Task: estimate the DFT-PBEsol result for orthorhombic Fe7 Ni1 Pt8 [Cmmm] (ε_biax = -2% in the (001) plane).
Answer: atomic volume 13.0 A^3/atom

Task: estimate the DFT-PBE result for monoclinic Mo1 Nb1 W2 [P2/m].
Answer: atomic volume 16.5 A^3/atom